Calculated properties

At the HSE12s level, tin substituting for germanium (Sn_Ge) (4-fold site) in Au4MgSr2Ge3 in C222 (1-in-9 replacement) shows a density of electronic states g(E) within roughly 0.4 eV on either side of the Fermi level of 0.355 states/eV per atom.